When the lanthanum aluminum oxide La4Al3O10 (I4/mmm) is calculated with MACE-MPA-0 (machine-learned potential), the bulk elastic modulus is 169 GPa.
We ran DFT (PBEsol) on the strontium cobalt germanide SrCo4Ge6 (I-42m) and found that its bulk elastic modulus is 133 GPa.